{"formula": "Sr₆InAl(100) slab", "sg": "I4/mmm, #139", "case": "d_slab = 11.4 Å", "xc": "HSE06", "theoretical band gap [eV]": 0.00}
{"formula": "VSn₂Se₆", "sg": "C2/m, #12", "case": "atomically thin sheet, number of layers: 1", "xc": "BEEF-vdW", "remark": "doubtful: the cells may differ in a second way, such as a distortion that only some of them made, so their differences needn't come from the stated change", "theoretical band gap [eV]": 0.00}
{"formula": "In₂Te", "case": "(100)-oriented slab, approximately 9 Å thick, with Tl on the outermost In sites", "xc": "HSEsol", "theoretical band gap [eV]": 0.00}
{"formula": "Ag₄In(101̄1) slab", "sg": "R3̄m, #166", "case": "d_slab = 7.7 Å", "xc": "HSE12s", "theoretical band gap [eV]": 0.00}
{"formula": "Pd3CuZn", "sg": "Cmcm", "xc": "HSE06", "theoretical band gap [eV]": 0.00}
{"formula": "LuCuO₃", "sg": "R3̄c, #167", "xc": "HSE06", "theoretical band gap [eV]": 0.00}
{"formula": "KAuTe₂(100) slab", "sg": "P4/mbm, #127", "case": "d_slab = 12.1 Å", "xc": "WC", "theoretical band gap [eV]": 0.85}
{"formula": "TaCu2Al", "sg": "P4mm", "case": "(110) surface, 4.0 Å film", "xc": "HSE06", "theoretical band gap [eV]": 0.00}
{"formula": "Sc₆PtCu₅", "sg": "Cmmm, #65", "xc": "HSE06", "theoretical band gap [eV]": 0.00}
{"formula": "Mg₂La₃Au₃Sn(010) slab", "sg": "Amm2, #38", "case": "d_slab = 13.1 Å", "xc": "HISS", "theoretical band gap [eV]": 0.00}
{"formula": "Ag2InGaSe2Te2", "sg": "C2", "case": "(100) surface, 15.6 Å film", "xc": "HSE06", "theoretical band gap [eV]": 0.88}
{"formula": "Sr2FeO3", "sg": "Immm", "case": "(010) surface, 7.6 Å film", "xc": "HSE06", "remark": "doubtful: the run may have ended in a false, metastable or unconverged electronic or spin state", "theoretical band gap [eV]": 0.00}
{"formula": "Ca₂AlGa₇", "sg": "C222, #21", "xc": "HISS", "theoretical band gap [eV]": 0.00}
{"formula": "ZrIr₂Zn(110) slab", "sg": "Fm3̄m, #225", "case": "d_slab = 6.6 Å", "xc": "r2SCAN+SOC", "theoretical band gap [eV]": 0.00}
{"formula": "Y2FeC2", "sg": "C2/m", "case": "(001) surface, 22.5 Å film", "xc": "HSE06", "theoretical band gap [eV]": 0.00}
{"formula": "Ba₂As", "sg": "Fm3̄m, #225", "xc": "HSE06", "theoretical band gap [eV]": 0.00}
{"formula": "Be₃Mn₄Si₃O₁₂Se", "sg": "P4̄3n, #218", "xc": "TASK", "remark": "not the ground state", "theoretical band gap [eV]": 4.17}
{"formula": "Pd₂Cu₇(112̄0) slab", "sg": "P3̄1m, #162", "case": "d_slab = 9.0 Å", "xc": "LDA", "theoretical band gap [eV]": 0.00}
{"formula": "PdNiSn₂", "sg": "P3̄m1, #164", "xc": "vdW-DF3-opt1", "theoretical band gap [eV]": 0.00}
{"formula": "SrPdSi", "sg": "P213", "case": "(001) surface, 13.0 Å film", "xc": "HSE06", "theoretical band gap [eV]": 0.00}
{"formula": "Sc5Sb4S", "sg": "I4/mmm", "case": "(110) surface, 11.4 Å film", "xc": "HSE03", "theoretical band gap [eV]": 0.00}
{"formula": "Pt₅Se₂S₂", "sg": "Pc, #7", "xc": "r2SCAN", "theoretical band gap [eV]": 0.00}
{"formula": "Pb₃SnS₄(010) slab", "sg": "P2₁/m, #11", "case": "d_slab = 6.2 Å", "xc": "r2SCAN", "theoretical band gap [eV]": 0.79}
{"formula": "Bi2Sb2TeSe5", "case": "sheet", "xc": "HSE06@PBE", "theoretical band gap [eV]": 1.07}
{"formula": "Sc₇Rh₂Se₂", "case": "(010)-oriented slab, about 14 Å thick, orientation given in the ordered crystal's axes, with iridium in place of the outermost rhodium", "xc": "vdW-DF2", "theoretical band gap [eV]": 0.00}
{"formula": "Ni₈In(100) slab", "sg": "I4/mmm, #139", "case": "d_slab = 7.6 Å", "xc": "BEEF-vdW", "theoretical band gap [eV]": 0.00}
{"formula": "RhPt₃(112̄0) slab", "sg": "R3̄m, #166", "case": "d_slab = 12.4 Å", "xc": "r2SCAN", "theoretical band gap [eV]": 0.00}
{"formula": "BaSiF6", "sg": "R-3m", "case": "(11-20) surface, 14.4 Å film", "xc": "r2SCAN+SOC", "theoretical band gap [eV]": 8.19}
{"formula": "KCuTe", "sg": "P63/mmc", "case": "(11-20) surface, 8.8 Å film", "xc": "HSE06", "theoretical band gap [eV]": 2.51}
{"formula": "Pr₂NBi", "sg": "P4/nmm, #129", "xc": "HSEsol", "theoretical band gap [eV]": 0.00}
{"formula": "RhBiSe(001) slab", "sg": "P2₁3, #198", "case": "d_slab = 9.4 Å", "xc": "HSE06", "theoretical band gap [eV]": 0.31}
{"formula": "HfGeSi₂O₈(010) slab", "sg": "Cmm2, #35", "case": "d_slab = 9.5 Å", "xc": "HSE06", "theoretical band gap [eV]": 4.24}